Simulation summary

Task: estimate the DFT (PBE) result for MgCo6Ge6 (P6/mmm) (+1% biaxial strain in the (10-10) plane).
Answer: calculated Eg 0.00 eV

Task: estimate the DFT (PBEsol) result for a two-dimensional crystal of Ga2Te2S.
Answer: calculated Eg 0.00 eV